Computed values

When tetragonal CoNiPd2 in I4/mmm, tetragonal is calculated with DFT (r2SCAN), the density is 10.54 g/cm^3, the energy relative to competing phases is 81 meV per atom, the cohesive energy (E_coh) is 4.34 eV per atom and the density of states at the Fermi energy is 1.17 per eV per atom.